Calculated properties

Within r2SCAN meta-GGA, the (221) face of L21 SnNbNi2 (non-spin-polarized) is found to have a work function of 4.60 eV.

Ni2BiPbO6 (R3) was studied in r2SCAN meta-GGA, where its largest atomic moment equals 1.61 μB, its magnetisation equals 0.08 T, its size of the spin polarisation at Fermi level equals 61 % and its lead of parallel spins over the best other order equals -98 meV per magnetic atom.

Within HSE06 hybrid DFT, ZnNdRbSe3 (Cmcm) (remark: 4f levels left out) is found to have a calculated least direct gap of 2.88 eV and a calculated band gap with spin-orbit coupling of 2.79 eV.

Within r2SCAN meta-GGA, BiHoSr2O6 (P21/c) is found to have a formation energy of -2.69 eV/atom.

The (112) face of SnZnCuAgTe4 (I-4) was studied in r2SCAN meta-GGA (remark: may be polar), where its surface energy equals 0.36 J/m2.

DyNaO2 (C2/c) was studied in r2SCAN meta-GGA, where its volume equals 13.6 Å³/atom.

Ga2Ca2O5 (Ima2) was studied in r2SCAN meta-GGA, where its density equals 4.58 g/cm³, its energy above competing phases equals 9 meV/atom and its cohesive energy equals 5.30 eV/atom.

The (010) surface of ErNiGeSi2 (Cmmm) (no spin) was studied in r2SCAN meta-GGA, where its work function equals 5.16 eV.

The (130) face of Cd3TeSe2 (Imm2) was studied in r2SCAN meta-GGA, where its surface energy equals 0.41 J/m2.

Within HSE06 hybrid DFT, CsLaCdSe3 (Cmcm) is found to have a calculated least direct gap of 3.04 eV and a calculated band gap with spin-orbit coupling of 2.91 eV.

Sr2FeWO6 (P21/c) (gap: HSE06, wavelength: 589, thickness: 500) was studied in r2SCAN+U with independent particles and HSE06's gap, at long wavelengths, where its long-wave refractive index by independent particles equals 2.20 and its long-wave birefringence by independent particles equals 0.068.

The (001) face of In5Rh2Sc4 (P2/m) was studied in r2SCAN meta-GGA, where its work function equals 3.81 eV.

WTaTlO6 (Ima2) was studied in DD-r2SCANH with spin-orbit coupling, where its calculated band gap equals 5.22 eV.

SnY2Sb (Cmcm) was studied in derived from r2SCAN+rVV10, and from the RPA on the lowest face (on RPBE's orbitals, with r2SCAN+rVV10's relaxation), where its ratio of shear modulus times atomic spacing to surface energy by the RPA equals 14.6.

Within r2SCAN meta-GGA, the (110) surface of Sr3Au4Al4 (I-43m) (remark: perhaps lowered by a distortion) is found to have a surface energy of 0.89 J/m2.

Zn8Cu4Sc (I4/mmm) was studied in r2SCAN meta-GGA, where its shear modulus equals 46 GPa and its Young's modulus equals 122 GPa.

Within r2SCAN meta-GGA, MgCdSn2P4 (I-4) is found to have an energy of the cheapest swap of two unlike atoms of 0.01 eV.

BiAg3Te4 (I-42m) was studied in r2SCAN+rVV10, where its flatness of the equilibrium shape equals 1 and its sphericity of the equilibrium shape equals 0.94.

Within r2SCAN meta-GGA, K2TlGdI6 (C2) (remark: the magnetic order is undecided) is found to have a largest atomic moment of 7.01 μB, a magnetisation of 0.17 T and a lead of parallel spins over the best other order of 0.0 meV per magnetic atom.

The (20-1) face of Sn3AgBa3 (C2/m) was studied in the study of adsorption in HSE06 (starting from r2SCAN+rVV10's structures), where its adsorption energy of COOH by HSE06 equals -1.25 eV, its adsorption energy of COOH less that of HCOO by HSE06 equals 1.280 eV and its adsorption energy of HCOO by HSE06 equals -2.53 eV.

The (310) face of RuTa4 (I4/m) was studied in r2SCAN meta-GGA (remark: on (310), next to Ta), where its barrier to splitting adsorbed H2O in r2SCAN equals 0.31 eV, its energy of H2O's fragments side by side in r2SCAN equals -3.11 eV and its transition-state energy for splitting H2O in r2SCAN equals -0.551 eV.

Within r2SCAN meta-GGA, Al3Co (C2/m) is found to have a density of 4.07 g/cm³, an energy above competing phases of 1 meV/atom, a cohesive energy of 4.24 eV/atom and a states at Fermi level of 0.24 per eV per atom.

As measured, Al6Tc (Cmcm) has a density of 3.83 g/cm³ (X-ray). Al6Tc (Cmcm) was studied in r2SCAN meta-GGA, where its density equals 3.88 g/cm³, its cohesive energy equals 4.25 eV/atom and its states at Fermi level equals 0.216 per eV per atom.

Within r2SCAN meta-GGA, Zr3TaFe8 (P3m1) is found to have a shear modulus of 88 GPa and a Young's modulus of 219 GPa.

Within r2SCAN meta-GGA, the (011) surface of Cu2O(SeO3) (P21/c) is found to have an adsorption energy of H by r2SCAN of -1.42 eV.

RhNiHf4 (F-43m) was studied in r2SCAN meta-GGA, where its volume equals 18.6 Å³/atom.

BiCoZr (F-43m) was studied in derived from r2SCAN, and from the RPA on the lowest face (on RPBE's orbitals, with r2SCAN's relaxation), where its Griffith toughness by the RPA equals 0.778 MPa √m.

ZnPrSbO (P4/nmm) was studied in derived from HSE06, and from the study of doping limits (r2SCAN+rVV10, against HSE06's band edges), where its span between the two doping limits equals 1.70 eV.

Within r2SCAN+rVV10, Ba2In (Pnma) is found to have a bulk modulus of 16 GPa.

Within r2SCAN meta-GGA, Sc35FeSb18P18 (P3m1) is found to have a bulk modulus of 84 GPa.

Within r2SCAN meta-GGA, kesterite-type ZnCu2GeS4 is found to have a formation energy of -0.57 eV/atom.

Ga2Cu2Y (P4/nmm) was studied in r2SCAN meta-GGA, where its bulk modulus equals 105 GPa.